Simulation summary

When an O atom (bonded to 1 In, 1 Ga and 2 Zn; 3.41 Å from the defect) at an O vacancy holding two H (charge 0; as two H on metals; the missing O was bonded to 2 In and 1 Ga; nearest metals Ga at 1.8 Å, In at 2.1 Å, In at 2.4 Å, Ga at 3.4 Å and Zn at 3.5 Å) in amorphous oxide with a metal composition of In:Ga:Zn = 3:1:2 is calculated with HSE06 on r2SCAN geometries (remark: such values missed their lab check; a learned potential made the glass), the ¹⁷O NMR quadrupolar coupling parameter C_Q is 2.34 MHz.